Computed values

amorphous InGaZnO4 of low density (5.24 g/cm³), O atom (bonded to 1 In and 2 Ga at 1.81 to 2.08 Å), defect-free, quenched sample 6
functional: LAK on r²SCAN geometries
remark: such values missed their lab check; a learned potential made the glass
electric quadrupole coupling constant C_Q of the O-17 nucleus: 4.73 MHz